Computed values

With PBEsol, we obtain for the La2PtPd2(100) surface (Immm, no. 71) (film thickness 12.4 Å) (remark: doubtful) a density of states within about 0.2 eV of the Fermi energy of 0.540 states/eV per atom. Calculations on the (100) surface of YIrSi3 (I4mm) (4.2 Å film) with r2SCAN yield a density of states within about 0.2 eV of the Fermi energy of 0.566 states/eV per atom.